First-principles data

aqueous cleavage of the Si-H bond of Si-H on the dimer of a nine-atom cage cut from Si(100) and capped with H (a cluster model of silicon) by HF2⁻, 3 extra explicit H2O, [etchant] = 1 M, associative pathway by ωB97M-V/C-PCM//B3LYP-D4 (remark: this method missed its lab check) -> Gibbs free energy of the reactant complex relative to the separated reactants at 25 °C 38.0 kJ/mol, Gibbs energy of activation Δ‡G for TS1 measured from the isolated reactants (formation of the Si-F bond, 25 °C) 87.1 kJ/mol, Gibbs free energy of the intermediate (adduct) relative to the separated reactants at 25 °C 61.1 kJ/mol, ΔG_TS2 (Si-H breaking + H transfer, T = 25 °C, relative to the free reactants) 117.4 kJ/mol, Gibbs free energy of the product complex relative to the separated reactants at 25 °C -21.1 kJ/mol
HF-mediated Ti–O bond scission in the TiO2 model cluster TiF3-OTi(OH)3 in water, 3 additional explicit water molecules, 1 M etchant, pathway in which the metal first binds the incoming group by PBE0-D3(BJ)/SMD//B3LYP-D4 (remark: this method missed its lab check; includes the metal's uptake of water; the metal may hold too few waters; forms with a further bridge, which can be much lower, were left out) -> Gibbs free energy of the reactant complex relative to the separated reactants at 25 °C -17.2 kJ/mol, relative Gibbs free energy of TS1 (Ti-F bond forming and 2 H transfers, 25 °C, separated reactants set to zero) 11.7 kJ/mol, Gibbs free energy change from the separated reactants to the bond-intact intermediate bearing a new non-water ligand on the metal center at 25 °C -39.9 kJ/mol, Gibbs free energy of the product complex relative to the separated reactants at 25 °C -25.9 kJ/mol
HF-mediated Si–N bond scission in the SiCN model cluster Si(OH)3-N(CH3)2 in water, 3 extra explicit H2O, [etchant] = 1 M, associative pathway by ωB97M-V/C-PCM//B3LYP-D4 (remark: this method missed its lab check) -> Gibbs free energy of the reactant complex relative to the separated reactants at 25 °C -14.7 kJ/mol, Gibbs energy of activation Δ‡G for TS1 measured from the isolated reactants (formation of the Si-F bond, 25 °C) -6.2 kJ/mol, Gibbs free energy of the intermediate (adduct) relative to the separated reactants at 25 °C -54.8 kJ/mol, free-energy change from the separated reactants to the second transition state (Si–N bond scission accompanied by hydrogen transfer) at 25 °C -37.2 kJ/mol, Gibbs free energy of the product complex relative to the separated reactants at 25 °C -73.0 kJ/mol
the aqueous cleavage of the Si-O bond of Si(CH3)3-OSi(CH3)2(OSi(CH3)3) by OH⁻, 3 further explicit waters, etchant at 1 mol/L, associative path by LC-ωPBE-D3(BJ)/SMD//B3LYP-D4 (remark: this method missed its lab check) -> Gibbs free energy of the reactant complex relative to the separated reactants at 25 °C 36.2 kJ/mol, Gibbs energy of activation Δ‡G for TS1 measured from the isolated reactants (formation of the Si-O bond, 25 °C) 91.2 kJ/mol, Gibbs free energy of the intermediate (adduct) relative to the separated reactants at 25 °C 75.9 kJ/mol, free energy of the second transition state (Si–O bond breaking) relative to the isolated reactants at 25 °C 97.4 kJ/mol, Gibbs free energy of the product complex relative to the separated reactants at 25 °C 25.7 kJ/mol
H3PO4-mediated Ge–Si bond scission in the SiGe model cluster GeH2(SiH3)-SiH3 in water, reactants plus 3 explicit H2O, etchant conc. 1 M, direct non-adduct route by r2SCAN-D4/SMD//B3LYP-D4 (remark: this method missed its lab check) -> Gibbs free energy of the reactant complex relative to the separated reactants at 25 °C 30.8 kJ/mol, Gibbs free energy of the transition state (Ge–O formation, Ge–Si cleavage, 3 H transfers) relative to the separated reactants at 25 °C 175.5 kJ/mol, Gibbs free energy of the product complex relative to the separated reactants at 25 °C 21.0 kJ/mol
Si(GeH3)(SiH3)2-H + H2O2 reaction (aqueous Si-H oxidation, cluster model of SiGe), 3 extra explicit waters, c(etchant) = 1 mol/L, oxidation in one step by ωB97M-V/C-PCM//B3LYP-D4 (remark: this method missed its lab check) -> Gibbs free energy of the reactant complex relative to the separated reactants at 25 °C 41.2 kJ/mol, Gibbs free energy of the product complex relative to the separated reactants at 25 °C -375.1 kJ/mol
neutral Ti–O bond hydrolysis in TiF3–OTi(OH)3 (TiO2 cluster model) in water, hydrolytic cleavage in neat water with 3 additional explicit waters by PBE0-D3(BJ)/SMD//B3LYP-D4 (remark: this method missed its lab check; includes the metal's uptake of water; the metal may hold too few waters; forms with a further bridge, which can be much lower, were left out) -> Gibbs free energy of the reactant complex relative to the separated reactants at 25 °C -32.4 kJ/mol, ΔG‡ (Ti–O cleavage, 25 °C, vs. separated reactants) 20.1 kJ/mol, Gibbs free energy of the product complex relative to the separated reactants at 25 °C 5.8 kJ/mol
the aqueous cleavage of the Si-N bond of Si(OH)3-NHSiH3 (a cluster model of silicon nitride) by H2PO4⁻, 3 further explicit waters, etchant at 1 mol/L, associative path by r2SCAN-D4/SMD//B3LYP-D4 (remark: this method missed its lab check) -> Gibbs free energy of the reactant complex relative to the separated reactants at 25 °C -3.1 kJ/mol, Gibbs energy of activation for TS1 measured from the separated reactants (Si-O formation and H transfer, 25 °C) 53.9 kJ/mol, Gibbs free energy of the intermediate (adduct) relative to the separated reactants at 25 °C -4.1 kJ/mol, free energy of the second transition state (Si–N bond breaking) relative to the isolated reactants at 25 °C 0.0 kJ/mol, Gibbs free energy of the product complex relative to the separated reactants at 25 °C -38.0 kJ/mol
reaction of NH2O⁻(aq) with the low-k SiOCH model cluster SiF3-CH3 that cleaves the Si–C bond, 3 extra explicit H2O, [etchant] = 1 M, associative pathway by LC-ωPBE-D3(BJ)/SMD//B3LYP-D4 (remark: this method missed its lab check) -> Gibbs free energy of the reactant complex relative to the separated reactants at 25 °C 31.9 kJ/mol, Gibbs energy of activation for TS1 measured from the separated reactants (Si-O formation and H transfer, 25 °C) 35.4 kJ/mol, relative free energy ΔG of the adduct IM1 at 25 °C (separated reactants taken as zero) -55.3 kJ/mol, relative Gibbs energy of TS2 (Si-O formation and H transfer, 25 °C, separated reactants = 0) 71.5 kJ/mol, ΔG of the second intermediate vs. separated reactants (adduct, 25 °C) -20.3 kJ/mol, Gibbs energy of the third transition state relative to the separated reactants (Si-C breaks and H transfer, 25 °C) 54.1 kJ/mol
the aqueous cleavage of the Si-F bond of SiH3-F by water, 3 further explicit waters, in pure water, associative path by LC-ωPBE-D3(BJ)/SMD//B3LYP-D4 (remark: this method missed its lab check) -> Gibbs free energy of the reactant complex relative to the separated reactants at 25 °C 21.4 kJ/mol, relative free energy ΔG of the adduct IM1 at 25 °C (separated reactants taken as zero) 17.7 kJ/mol, ΔG of the second intermediate vs. separated reactants (adduct, 25 °C) 59.4 kJ/mol, Gibbs free energy of the product complex relative to the separated reactants at 25 °C 22.9 kJ/mol
breaking of the Si-N bond by F⁻(aq) in silicon nitride modeled as the cluster Si(NH2)2F-NHSiH3, no further explicit waters, etchant at 1 mol/L, associative path by DLPNO-CCSD(T)/CBS//B3LYP-D4 plus ωB97M-V/SMD solvation (remark: this method missed its lab check; with so few waters the separated reactants lie too high, so the etchant seems too reactive) -> Gibbs free energy of the reactant complex relative to the separated reactants at 25 °C -4.4 kJ/mol, Gibbs energy of activation Δ‡G for TS1 measured from the isolated reactants (formation of the Si-F bond, 25 °C) 13.7 kJ/mol, Gibbs free energy of the intermediate (adduct) relative to the separated reactants at 25 °C -61.5 kJ/mol, free energy of the second transition state (Si–N bond breaking) relative to the isolated reactants at 25 °C 63.1 kJ/mol, Gibbs free energy of the product complex relative to the separated reactants at 25 °C 34.2 kJ/mol
aqueous-phase HCl attack cleaving the Ge–N linkage of the Ge(OH)3-NH2 cluster representing an oxidized germanium nitride surface, associative mechanism, 3 additional explicit waters, preformed etchant complex at 1 mol/L by r2SCAN-D4/SMD//B3LYP-D4 (remark: this method missed its lab check) -> Gibbs free energy of the reactant complex relative to the separated reactants at 25 °C -32.0 kJ/mol, Gibbs energy of activation Δ‡G for TS1 measured from the isolated reactants (formation of the Ge-Cl bond, 25 °C) -22.9 kJ/mol, Gibbs free energy of the intermediate (adduct) relative to the separated reactants at 25 °C -39.3 kJ/mol, free energy of the second transition state (Ge–N bond breaking) relative to the isolated reactants at 25 °C -5.8 kJ/mol, Gibbs free energy of the product complex relative to the separated reactants at 25 °C -51.7 kJ/mol